La5YSb6 (C2/m) by DFT-PBEsol → density of states within about 0.4 eV of the Fermi level 0.209 states/eV per atom
Fe5B2Si (I4/mcm), Be substituting for Si, 1 in 4 by DFT-PBEsol (remark: doubtful: it relaxed to a cell whose proportions differ from the given one's by over 8%) → density of states within about 0.4 eV of the Fermi level 0.880 states/eV per atom, spin polarisation near the Fermi level -39.94 %, net spin moment of the cell 32 μB, largest spin moment on one atom 1.890 μB